Calculated properties

Calculations on H2O2-mediated Si–O bond scission in the SiO2 model cluster Si(OSiH3)2(OH)-OSiH3 in water without cleavage of the etchant's O–O bond (explicit solvation by 3 further H2O, 1 mol dm⁻³ etchant, by an associative mechanism) with LC-ωPBE-D3(BJ)/SMD//B3LYP-D4 (remark: this method missed its lab check) yield a G(reactant complex) − G(separated reactants) at 25 °C of 27.0 kJ/mol, a free energy of intermediate 1 (adduct) at 25 °C with respect to the separated reactants of 73.8 kJ/mol, a G(TS2) − G(separated reactants) for H transfer at 25 °C of 84.2 kJ/mol, a Gibbs free energy change from the separated reactants to the second intermediate, an adduct, at 25 °C of 86.5 kJ/mol, a G(TS3, Si-O breaking) − ΣG(isolated reactants) at 25 °C of 92.3 kJ/mol and a relative free energy of the product complex (PC) at 25 °C, with the sum of the isolated reactants set to zero of 50.6 kJ/mol.
With ωB97M-V/C-PCM//B3LYP-D4, we obtain for the aqueous hydrolysis of the germanium model compound Ge(GeH3)2F-GeH3 at the Ge-Ge bond (+3 explicit H2O, pure H2O, direct, no adduct) (remark: this method missed its lab check) a G(reactant complex) − G(separated reactants) at 25 °C of 18.1 kJ/mol, a Gibbs energy of the transition state relative to the separated reactants (Ge-O forms, Ge-Ge breaks and H transfer, 25 °C) of 162.6 kJ/mol and a relative free energy of the product complex (PC) at 25 °C, with the sum of the isolated reactants set to zero of 27.1 kJ/mol.
Calculations on the aqueous cleavage of the Si-N bond of SiF-NH at a corner of the cage Si4(NH)6, whose other corners bear H (a cluster model of silicon nitride) by water (associative reaction in pure water with 3 more waters included explicitly) with ωB97M-V/C-PCM//B3LYP-D4 (remark: this method missed its lab check) yield a G(reactant complex) − G(separated reactants) at 25 °C of 27.2 kJ/mol, a Gibbs free energy of the first transition state (Si-O bond formation and 3 H transfers) relative to the separated reactants at 25 °C of 89.0 kJ/mol, a free energy of intermediate 1 (adduct) at 25 °C with respect to the separated reactants of -14.8 kJ/mol, a Gibbs free energy change from the separated reactants to the second intermediate, an adduct, at 25 °C of -12.4 kJ/mol, a ΔG‡(TS2) with respect to the separated reactants for Si–N bond scission at 25 °C of -16.2 kJ/mol and a relative free energy of the product complex (PC) at 25 °C, with the sum of the isolated reactants set to zero of -92.8 kJ/mol.
With PBE0-D3(BJ)/SMD//B3LYP-D4, we obtain for the aqueous cleavage of the B-O bond of [B(OH)3-OSiH3]⁻ (a cluster model of borosilicate glass) by acid hydrolysis with H3O⁺ (3 extra explicit H2O, [etchant] = 1 M, dissociative mechanism) (remark: this method missed its lab check) a G(reactant complex) − G(separated reactants) at 25 °C of -25.2 kJ/mol, a Gibbs energy of the first transition state relative to the separated reactants (B-O breaks, 25 °C) of -0.5 kJ/mol, a Gibbs free energy of the intermediate (bond cleaved, nothing in its place) relative to the separated reactants at 25 °C of -42.6 kJ/mol, a ΔG of TS2 vs. separated reactants (B–O formation, 25 °C) of -5.6 kJ/mol and a relative free energy of the product complex (PC) at 25 °C, with the sum of the isolated reactants set to zero of -12.7 kJ/mol.
Calculations on the Si–N bond-breaking reaction of water, assisted by H3PO4, with the Si(OH)-NH corner unit of a silicon nitride model cage (Si4(NH)6, remaining corners bearing H) in aqueous medium (explicit solvation by 3 further H2O, 1 mol dm⁻³ etchant, by an associative mechanism) with PBE0-D3(BJ)/SMD//B3LYP-D4 (remark: this method missed its lab check) yield a G(reactant complex) − G(separated reactants) at 25 °C of -26.0 kJ/mol, a first transition-state free energy referenced to the reactants at infinite separation (silicon–oxygen bond formation, 25 °C) of 4.1 kJ/mol, a free energy of intermediate 1 (adduct) at 25 °C with respect to the separated reactants of -39.6 kJ/mol, a G(TS2) − G(separated reactants) for H transfer at 25 °C of -20.3 kJ/mol, a Gibbs free energy change from the separated reactants to the second intermediate, an adduct, at 25 °C of -44.0 kJ/mol and a free energy of the Si–O bond-forming transition state TS3 relative to the isolated reactants at 25 °C of 10.2 kJ/mol.
With ωB97M-V/C-PCM//B3LYP-D4, we obtain for OH⁻-induced rupture of the Ge–F bond of Ge(OH)3-F in aqueous media (explicit solvation by 3 further H2O, 1 mol dm⁻³ etchant, by an associative mechanism) (remark: this method missed its lab check) a G(reactant complex) − G(separated reactants) at 25 °C of -30.5 kJ/mol, a Gibbs free energy of the first transition state (Ge-O bond formation and 2 H transfers) relative to the separated reactants at 25 °C of -8.8 kJ/mol, a free energy ΔG of the reaction intermediate referenced to infinitely separated reactants (adduct, 25 °C) of -66.2 kJ/mol, a ΔG‡(TS2) with respect to the separated reactants for Ge–F bond scission at 25 °C of -45.2 kJ/mol and a relative free energy of the product complex (PC) at 25 °C, with the sum of the isolated reactants set to zero of -57.4 kJ/mol.
Calculations on the aqueous cleavage of the Si-O bond of Si(C3H7)(OH)2-OSiH3 (a cluster model of a low-k film or a silane's monolayer) by HF2⁻ (3 further explicit waters, etchant at 1 mol/L, associative path) with ωB97M-V/C-PCM//B3LYP-D4 (remark: this method missed its lab check) yield a G(reactant complex) − G(separated reactants) at 25 °C of 15.7 kJ/mol, a first transition-state free energy referenced to the reactants at infinite separation (silicon–fluorine bond formation, 25 °C) of 63.8 kJ/mol, a free energy ΔG of the reaction intermediate referenced to infinitely separated reactants (adduct, 25 °C) of 47.4 kJ/mol, a ΔG(TS2, Si–O cleavage + H transfer) vs. separated reactants at 25 °C of 54.3 kJ/mol and a relative free energy of the product complex (PC) at 25 °C, with the sum of the isolated reactants set to zero of 20.3 kJ/mol.
With LC-ωPBE-D3(BJ)/SMD//B3LYP-D4, we obtain for the aqueous cleavage of the Si-O bond of Si(OH)3-OPO(OH)2 (a cluster model of phosphosilicate glass) by F⁻ (explicit solvation by 3 further H2O, 1 mol dm⁻³ etchant, by an associative mechanism) (remark: this method missed its lab check) a G(reactant complex) − G(separated reactants) at 25 °C of -26.4 kJ/mol, a G(TS1) − G(separated reactants) for Si–F bond formation with H transfer at 25 °C of 3.5 kJ/mol, a free energy ΔG of the reaction intermediate referenced to infinitely separated reactants (adduct, 25 °C) of -31.8 kJ/mol, a ΔG‡(TS2) with respect to the separated reactants for Si–O bond scission at 25 °C of -21.5 kJ/mol and a relative free energy of the product complex (PC) at 25 °C, with the sum of the isolated reactants set to zero of -36.9 kJ/mol.
Calculations on the aqueous cleavage of the Si-H bond of SiH(SiH3)2-H (a cluster model of silicon) by water (helped by F⁻) (3 further explicit waters, etchant at 1 mol/L, associative path) with ωB97M-V/SMD//B3LYP-D4 (remark: this method missed its lab check) yield a G(reactant complex) − G(separated reactants) at 25 °C of 27.7 kJ/mol, a Gibbs free energy of the first transition state (Si-O bond formation and 2 H transfers) relative to the separated reactants at 25 °C of 99.6 kJ/mol, a free energy ΔG of the reaction intermediate referenced to infinitely separated reactants (adduct, 25 °C) of 98.2 kJ/mol, a ΔG(separated reactants → TS2) at 25 °C (2 H transfers with Si–H bond breaking) of 115.6 kJ/mol and a relative free energy of the product complex (PC) at 25 °C, with the sum of the isolated reactants set to zero of -23.1 kJ/mol.
Calculations on the aqueous oxidation of the Ge-Si bond of Ge(SiH3)(OH)2-SiH3 (a cluster model of SiGe) by HO2⁻ (2 further explicit waters, etchant at 1 mol/L, multistep oxidation) with r²SCAN-D4/SMD//B3LYP-D4 (remark: this method missed its lab check) yield a G(reactant complex) − G(separated reactants) at 25 °C of 8.4 kJ/mol, a first transition-state free energy referenced to the reactants at infinite separation (germanium–oxygen bond formation, 25 °C) of 18.7 kJ/mol, a free energy of intermediate 1 (adduct) at 25 °C with respect to the separated reactants of 11.4 kJ/mol, a Gibbs energy of the second transition state relative to the separated reactants (Si-O forms and Ge-O breaks, 25 °C) of 30.0 kJ/mol, a Gibbs energy of the second intermediate relative to the separated reactants (with the bond whole, 25 °C) of -1.6 kJ/mol and a G(TS3, Ge-Si breaking) − ΣG(isolated reactants) at 25 °C of 10.1 kJ/mol.
Calculations on aqueous-phase Si–O bond scission in the SiO2 model cluster Si(OH)2F-OSiH3 by H2O with the assistance of ethylenediamine (EDA) (explicit solvation by 3 further H2O, 1 mol dm⁻³ etchant, by an associative mechanism) with ωB97M-V/SMD//B3LYP-D4 (remark: this method missed its lab check) yield a G(reactant complex) − G(separated reactants) at 25 °C of -7.1 kJ/mol, a Gibbs free energy of the first transition state (Si-O bond formation and 2 H transfers) relative to the separated reactants at 25 °C of 34.3 kJ/mol, a free energy ΔG of the reaction intermediate referenced to infinitely separated reactants (adduct, 25 °C) of -1.1 kJ/mol, a ΔG‡(TS2) with respect to the separated reactants for Si–O bond scission at 25 °C of 29.3 kJ/mol and a relative free energy of the product complex (PC) at 25 °C, with the sum of the isolated reactants set to zero of 1.7 kJ/mol.
Calculations on the aqueous cleavage of the Ge-H bond of GeH(GeH3)2-H (a cluster model of germanium) by HF with HCl (3 further explicit waters, etchant at 1 mol/L, its parts already together, direct path with no adduct) with PBE0-D3(BJ)/SMD//B3LYP-D4 (remark: this method missed its lab check) yield a G(reactant complex) − G(separated reactants) at 25 °C of 30.7 kJ/mol, a ΔG_TS relative to the free reactants at 25 °C (Ge–F formed, Ge–H broken, 3 H transferred) of 118.0 kJ/mol and a relative free energy of the product complex (PC) at 25 °C, with the sum of the isolated reactants set to zero of 27.6 kJ/mol.
With r²SCAN-D4/SMD//B3LYP-D4, we obtain for the cleavage of the Ga–O bond by HBr in water for the Ga(OH)2(H2O)-OGa(OH)2(H2O) cluster model of Ga2O3 (explicit solvation by 3 extra waters, 1 molar etchant in preassociated form, bond from metal to entering group formed first) (remark: this method missed its lab check; includes the metal's uptake of water; the metal may hold too few waters; forms with a further bridge, which can be much lower, were left out) a G(reactant complex) − G(separated reactants) at 25 °C of -19.8 kJ/mol, a Gibbs energy with respect to the infinitely separated reactants of the intermediate with the bond intact and a new group other than water coordinated to the metal at 25 °C of -46.8 kJ/mol, a ΔG‡(TS2) with respect to the separated reactants for Ga–O bond scission at 25 °C of -11.6 kJ/mol and a relative free energy of the product complex (PC) at 25 °C, with the sum of the isolated reactants set to zero of -38.8 kJ/mol.
With r²SCAN-D4/SMD//B3LYP-D4, we obtain for the cleavage of the Si–O bond by HF in water for the Si(OSiH3)F2-OSiH3 cluster model of SiO2 (explicit solvation by 3 further H2O, 1 mol dm⁻³ etchant, by an associative mechanism) (remark: this method missed its lab check) a G(reactant complex) − G(separated reactants) at 25 °C of 20.9 kJ/mol, a Gibbs free energy of the first transition state (Si-F bond formation and 2 H transfers) relative to the separated reactants at 25 °C of 35.2 kJ/mol, a free energy of intermediate 1 (adduct) at 25 °C with respect to the separated reactants of 12.2 kJ/mol, a Gibbs free energy change from the separated reactants to the second intermediate, an adduct, at 25 °C of 32.4 kJ/mol, a G(TS3, Si-O breaking) − ΣG(isolated reactants) at 25 °C of 43.1 kJ/mol and a relative free energy of the product complex (PC) at 25 °C, with the sum of the isolated reactants set to zero of 20.2 kJ/mol.
Calculations on the aqueous cleavage of the Si-N bond of Si(OH)3-N(SiH3)2 (a cluster model of silicon nitride) by HO2⁻ (keeping its O-O bond) (explicit solvation by 3 further H2O, 1 mol dm⁻³ etchant, by an associative mechanism) with PBE0-D3(BJ)/SMD//B3LYP-D4 (remark: this method missed its lab check) yield a G(reactant complex) − G(separated reactants) at 25 °C of -22.0 kJ/mol, a first transition-state free energy referenced to the reactants at infinite separation (silicon–oxygen bond formation, 25 °C) of 29.3 kJ/mol, a free energy of intermediate 1 (adduct) at 25 °C with respect to the separated reactants of 16.4 kJ/mol, a Gibbs free energy change from the separated reactants to the second intermediate, an adduct, at 25 °C of 52.4 kJ/mol and a relative free energy of the product complex (PC) at 25 °C, with the sum of the isolated reactants set to zero of -23.5 kJ/mol.
Calculations on the breaking of the Hf-O bond in a cluster model of HfO2, Hf(OH)3-OHf(OH)3, on reaction with HF2⁻ in the aqueous phase (3 additional explicit water molecules, 1 M etchant, pathway in which the metal first binds the incoming group) with ωB97M-V/C-PCM//B3LYP-D4 (remark: this method missed its lab check; includes the metal's uptake of water; the metal may hold too few waters; forms with a further bridge, which can be much lower, were left out) yield a G(reactant complex) − G(separated reactants) at 25 °C of -75.7 kJ/mol, a first transition-state free energy referenced to the reactants at infinite separation (hafnium–fluorine bond formation, 25 °C) of -72.9 kJ/mol, a Gibbs free energy at 25 °C of intermediate Int1 (after the metal binds a new ligand other than water, before bond cleavage) referenced to the infinitely separated reactants of -158.8 kJ/mol, a ΔG(separated reactants → TS2) at 25 °C with 2 H transfers in TS2 of -120.6 kJ/mol, a relative free energy of the bond-intact second intermediate bearing a new non-aqua ligand on the metal (25 °C, sum of isolated reactants set to zero) of -150.1 kJ/mol and a free energy of the Hf–F bond-forming transition state TS3 relative to the isolated reactants at 25 °C of -131.1 kJ/mol.
With ωB97M-V/SMD//B3LYP-D4, we obtain for the breaking of the Si-O bond in a cluster model of SiO2, Si(OH)F2-OSiH3, on reaction with HF2⁻ in the aqueous phase (explicit solvation by 2 further H2O, 1 mol dm⁻³ etchant, by an associative mechanism) (remark: this method missed its lab check) a G(reactant complex) − G(separated reactants) at 25 °C of 10.7 kJ/mol, a first transition-state free energy referenced to the reactants at infinite separation (silicon–fluorine bond formation, 25 °C) of 15.9 kJ/mol, a free energy of intermediate 1 (adduct) at 25 °C with respect to the separated reactants of -7.5 kJ/mol, a Gibbs free energy of TS2 (Si–F bond formation and 3 H transfers) relative to the separated reactants at 25 °C of 27.0 kJ/mol, a Gibbs free energy change from the separated reactants to the second intermediate, an adduct, at 25 °C of -26.6 kJ/mol and a ΔG(TS3, 3 H transfers) vs. separated reactants at 25 °C of 12.8 kJ/mol.
Calculations on the aqueous oxidation of the Si-Si bond of Si(OSiH3)(SiH3)2-SiH3 (a cluster model of silicon under its native oxide) by peracetic acid (3 more waters included explicitly, 1 mol dm⁻³ etchant, oxidation proceeds stepwise) with ωB97M-V/C-PCM//B3LYP-D4 (remark: this method missed its lab check) yield a G(reactant complex) − G(separated reactants) at 25 °C of 34.5 kJ/mol, a free energy ΔG of the reaction intermediate referenced to infinitely separated reactants (adduct, 25 °C) of 84.6 kJ/mol, a Gibbs free energy of TS2 (Si–O formation, Si–Si and O–O cleavage, H transfer) relative to the separated reactants at 25 °C of 115.3 kJ/mol and a relative free energy of the product complex (PC) at 25 °C, with the sum of the isolated reactants set to zero of -489.7 kJ/mol.
Calculations on aqueous-phase silicon–nitrogen bond hydrolysis assisted by H2SO4 in silicon nitride modeled as the Si(OH)3-NH2 cluster (3 extra explicit H2O, [preassociated etchant] = 1 M, associative mechanism) with ωB97M-V/C-PCM//B3LYP-D4 (remark: this method missed its lab check) yield a G(reactant complex) − G(separated reactants) at 25 °C of -16.4 kJ/mol, a first transition-state free energy referenced to the reactants at infinite separation (silicon–oxygen bond formation, 25 °C) of -20.9 kJ/mol, a free energy of intermediate 1 (adduct) at 25 °C with respect to the separated reactants of -37.3 kJ/mol, a G(TS2) − G(separated reactants) for H transfer at 25 °C of -14.2 kJ/mol, a Gibbs free energy change from the separated reactants to the second intermediate, an adduct, at 25 °C of -24.8 kJ/mol and a Gibbs energy of the third activated complex (breaking of the Si-N bond and transfer of H) minus that of the separated reactants at 25 °C of -13.4 kJ/mol.
Calculations on the breaking of the In-Sb bond in a cluster model of InSb, InCl2(H2O)-SbH2, on reaction with OH⁻ in the aqueous phase (microsolvated by 3 additional H2O, c(etchant) = 1 mol/L, bond hydrolysis) with PBE0-D3(BJ)/SMD//B3LYP-D4 (remark: this method missed its lab check; includes the metal's uptake of water; the metal may hold too few waters) yield a G(reactant complex) − G(separated reactants) at 25 °C of -36.7 kJ/mol, a Gibbs energy of the intermediate relative to the separated reactants (with the bond broken and no new group other than water on the metal, 25 °C) of 76.1 kJ/mol, a G(TS2) − G(separated reactants) for H transfer at 25 °C of 91.1 kJ/mol and a relative free energy of the product complex (PC) at 25 °C, with the sum of the isolated reactants set to zero of 36.0 kJ/mol.
With ωB97M-V/C-PCM//B3LYP-D4, we obtain for Ge–Si bond oxidation by peracetic acid (PAA) in water for the Ge(OSiH3)2(SiH3)-SiH3 cluster model of SiGe beneath its native oxide (3 more waters included explicitly, 1 mol dm⁻³ etchant, oxidation proceeds stepwise) (remark: this method missed its lab check) a G(reactant complex) − G(separated reactants) at 25 °C of 26.6 kJ/mol, a Gibbs free energy of the first transition state (Ge-O bond formation and 3 H transfers) relative to the separated reactants at 25 °C of 77.3 kJ/mol, a free energy of intermediate 1 (adduct) at 25 °C with respect to the separated reactants of 65.2 kJ/mol, a Gibbs energy of the second transition state relative to the separated reactants (Si-O forms and Ge-O breaks, 25 °C) of 89.4 kJ/mol, a Gibbs energy of the second intermediate relative to the separated reactants (with the bond whole, 25 °C) of 76.5 kJ/mol and a Gibbs energy of the third transition state relative to the separated reactants (Ge-O forms, Ge-Si breaks, O-O breaks and H transfer, 25 °C) of 87.1 kJ/mol.
With PBE0-D3(BJ)/SMD//B3LYP-D4, we obtain for the oxidation of the Si–Ge bond in Si(OSiH3)3-GeH3 (a cluster model of SiGe beneath its native oxide) by HO2⁻ in aqueous solution (3 more waters included explicitly, 1 mol dm⁻³ etchant, oxidation proceeds stepwise) (remark: this method missed its lab check) a G(reactant complex) − G(separated reactants) at 25 °C of 23.6 kJ/mol, a free energy ΔG of the reaction intermediate referenced to infinitely separated reactants (adduct, 25 °C) of 0.7 kJ/mol, a G(TS2) − G(separated reactants) at 25 °C (TS2: Ge–O formation, Si–Ge and O–O cleavage, H transfer) of 26.6 kJ/mol and a relative free energy of the product complex (PC) at 25 °C, with the sum of the isolated reactants set to zero of -457.1 kJ/mol.
With LC-ωPBE-D3(BJ)/SMD//B3LYP-D4, we obtain for the aqueous cleavage of the Sn-O bond of Sn(OH)3-OSn(OH)2CH3 (a cluster model of a tin-oxo resist) by OH⁻ (microsolvated by 3 additional H2O, c(etchant) = 1 mol/L, bond hydrolysis) (remark: this method missed its lab check; includes the metal's uptake of water; the metal may hold too few waters; forms with a further bridge, which can be much lower, were left out) a G(reactant complex) − G(separated reactants) at 25 °C of -69.7 kJ/mol, a relative Gibbs free energy of the Sn–O cleavage TS at 25 °C (separated reactants = 0) of -43.5 kJ/mol and a relative free energy of the product complex (PC) at 25 °C, with the sum of the isolated reactants set to zero of -57.3 kJ/mol.
Calculations on acid hydrolysis of the Si–O bond in the SiO2 cluster model SiF3-OSi(OH)2F by aqueous H3O⁺ (explicit solvation by 3 further H2O, 1 mol dm⁻³ etchant, by an associative mechanism) with ωB97M-V/C-PCM//B3LYP-D4 (remark: this method missed its lab check; probably too high, as the hydronium must stay beside the bond) yield a G(reactant complex) − G(separated reactants) at 25 °C of 44.0 kJ/mol, a G(TS1) − G(separated reactants) for Si–O bond formation with H transfer at 25 °C of 64.6 kJ/mol, a free energy of intermediate 1 (adduct) at 25 °C with respect to the separated reactants of 54.5 kJ/mol, a ΔG(separated reactants → TS2) at 25 °C with 2 H transfers in TS2 of 76.1 kJ/mol, a Gibbs free energy change from the separated reactants to the second intermediate, an adduct, at 25 °C of 79.1 kJ/mol and a ΔG(separated reactants → adduct IM3) at 25 °C of 84.3 kJ/mol.
With r²SCAN-D4/SMD//B3LYP-D4, we obtain for aqueous-phase Ge–H bond breaking induced by HF2⁻ in the Ge(GeH3)2(SiH3)–H cluster representing SiGe (1 M etchant, +3 explicit H2O, direct reaction, no adduct formed) (remark: this method missed its lab check) a G(reactant complex) − G(separated reactants) at 25 °C of 26.1 kJ/mol, a Gibbs energy of the activated complex minus that of the isolated reactants at 25 °C (Ge–F formation and Ge–H rupture with transfer of hydrogen) of 122.6 kJ/mol and a relative free energy of the product complex (PC) at 25 °C, with the sum of the isolated reactants set to zero of 28.2 kJ/mol.
With LC-ωPBE-D3(BJ)/SMD//B3LYP-D4, we obtain for H3O⁺-assisted B–O bond scission by aqueous HF in the B(OH)F–OSi(OH)3 cluster model of borosilicate glass (3 extra explicit H2O, [preassociated etchant] = 1 M, associative mechanism) (remark: this method missed its lab check) a G(reactant complex) − G(separated reactants) at 25 °C of 25.3 kJ/mol, a G(TS1) − G(separated reactants) for B–F bond formation with H transfer at 25 °C of 37.8 kJ/mol, a free energy of intermediate 1 (adduct) at 25 °C with respect to the separated reactants of 8.0 kJ/mol, a G(TS2) − G(separated reactants) for H transfer at 25 °C of 14.0 kJ/mol, a Gibbs free energy change from the separated reactants to the second intermediate, an adduct, at 25 °C of 9.5 kJ/mol and a relative free energy of the product complex (PC) at 25 °C, with the sum of the isolated reactants set to zero of -2.8 kJ/mol.
Calculations on the aqueous cleavage of the Mo-O bond of MoO2(OH)-OMoO2OH (a cluster model of MoO3) by acetic acid (3 further explicit waters, etchant at 1 mol/L, a path on which the metal first binds the new group) with LC-ωPBE-D3(BJ)/SMD//B3LYP-D4 (remark: this method missed its lab check; includes the metal's uptake of water; the metal may hold too few waters; forms with a further bridge, which can be much lower, were left out) yield a G(reactant complex) − G(separated reactants) at 25 °C of 17.4 kJ/mol, a Gibbs free energy at 25 °C of intermediate Int1 (after the metal binds a new ligand other than water, before bond cleavage) referenced to the infinitely separated reactants of -9.7 kJ/mol, a ΔG of TS2 vs. separated reactants (Mo–O formation, 25 °C) of 32.5 kJ/mol, a relative free energy of the bond-intact second intermediate bearing a new non-aqua ligand on the metal (25 °C, sum of isolated reactants set to zero) of 8.2 kJ/mol, a free energy of the third activated complex (H transfer) relative to the sum of the individual reactant free energies at 25 °C of 14.9 kJ/mol and an IM3 free energy (ΔG) measured from the separate reactants at 25 °C with a new group other than water attached to the metal before bond cleavage of 18.2 kJ/mol.
With ωB97M-V/SMD//B3LYP-D4, we obtain for the aqueous cleavage of the Hf-O bond of Hf(OH)3-OSi(OH)3 (a cluster model of a silicate of Hf) by acid hydrolysis with H3O⁺ (microsolvated by 3 additional H2O, c(etchant) = 1 mol/L, bond hydrolysis) (remark: this method missed its lab check; includes the metal's uptake of water; the metal may hold too few waters; forms with a further bridge, which can be much lower, were left out) a G(reactant complex) − G(separated reactants) at 25 °C of -65.5 kJ/mol, a relative Gibbs free energy of the Hf–O cleavage TS at 25 °C (separated reactants = 0) of 1.0 kJ/mol and a relative free energy of the product complex (PC) at 25 °C, with the sum of the isolated reactants set to zero of -44.3 kJ/mol.
Calculations on the aqueous cleavage of the Si-O bond of Si(OH)2-O in the ring Si(OH)2O(SiH2O)4 (a cluster model of SiO2) by HF2⁻ (explicit solvation by 3 further H2O, 1 mol dm⁻³ etchant, by an associative mechanism) with r²SCAN-D4/SMD//B3LYP-D4 (remark: this method missed its lab check) yield a G(reactant complex) − G(separated reactants) at 25 °C of -5.8 kJ/mol, a first transition-state free energy referenced to the reactants at infinite separation (silicon–fluorine bond formation, 25 °C) of 25.4 kJ/mol, a free energy of intermediate 1 (adduct) at 25 °C with respect to the separated reactants of 12.3 kJ/mol, a ΔG(separated reactants → TS2) at 25 °C with 2 H transfers in TS2 of 35.5 kJ/mol, a Gibbs free energy change from the separated reactants to the second intermediate, an adduct, at 25 °C of 24.8 kJ/mol and a G(TS3, Si-O breaking) − ΣG(isolated reactants) at 25 °C of 32.0 kJ/mol.
Calculations on Si–Cl bond cleavage in Si(OH)3-Cl by H2O in aqueous solution (associative reaction in pure water with 3 more waters included explicitly) with ωB97M-V/SMD//B3LYP-D4 (remark: this method missed its lab check) yield a G(reactant complex) − G(separated reactants) at 25 °C of 5.7 kJ/mol, a first transition-state free energy referenced to the reactants at infinite separation (silicon–oxygen bond formation, 25 °C) of 39.2 kJ/mol, a free energy ΔG of the reaction intermediate referenced to infinitely separated reactants (adduct, 25 °C) of 18.5 kJ/mol, a ΔG‡(TS2) with respect to the separated reactants for Si–Cl bond scission at 25 °C of 20.1 kJ/mol and a relative free energy of the product complex (PC) at 25 °C, with the sum of the isolated reactants set to zero of -20.5 kJ/mol.
With ωB97M-V/SMD//B3LYP-D4, we obtain for Zn-O bond cleavage in Zn(OH)(H2O)2-OSn(OH)3 (a cluster model for In, Ga, Zn or Sn oxides such as IGZO or ITO) by aqueous H3PO4 (3 additional explicit water molecules, 1 M etchant, pathway in which the metal first binds the incoming group) (remark: this method missed its lab check; includes the metal's uptake of water; the metal may hold too few waters; forms with a further bridge, which can be much lower, were left out) a G(reactant complex) − G(separated reactants) at 25 °C of -108.7 kJ/mol, a first transition-state free energy referenced to the reactants at infinite separation (zinc–oxygen bond formation, 25 °C) of -101.5 kJ/mol, a Gibbs energy with respect to the infinitely separated reactants of the intermediate with the bond intact and a new group other than water coordinated to the metal at 25 °C of -117.4 kJ/mol, a ΔG‡(TS2) with respect to the separated reactants for Zn–O bond scission at 25 °C of -103.3 kJ/mol and a relative free energy of the product complex (PC) at 25 °C, with the sum of the isolated reactants set to zero of -107.3 kJ/mol.
Calculations on the aqueous cleavage of the Sn-O bond of Sn(CH3)(OH)2-OSn(OH)2CH3 (a cluster model of a tin-oxo resist) by acid hydrolysis with H3O⁺ (3 further explicit waters, etchant at 1 mol/L, hydrolysis) with ωB97M-V/C-PCM//B3LYP-D4 (remark: this method missed its lab check; includes the metal's uptake of water; the metal may hold too few waters; forms with a further bridge, which can be much lower, were left out) yield a G(reactant complex) − G(separated reactants) at 25 °C of -33.5 kJ/mol and a relative free energy of the product complex (PC) at 25 °C, with the sum of the isolated reactants set to zero of -9.7 kJ/mol.